First-principles data

Compound  Symmetry  Theory  Bulk modulus B0 [GPa]
MoW3Se12  #148  PET-OMAD-S (machine-learned potential)  77
Ti6Ga2O  #225  DFT (PBEsol)  149
TiMnRhPb  F-43m  vdW-DF3-opt1  185
Cs2Na3AgF6  #5  SevenNet-l3i5 (machine-learned potential)  31
BaSrAu4Ag2Zn4  #12  PET-OMat-S (machine-learned potential)  59
Al3As2P  #44  N12  81
SrLaFe  #63  MACE-MPA-0 (machine-learned potential)  21
FeGaGe  #216  SevenNet-l3i5 (machine-learned potential)  74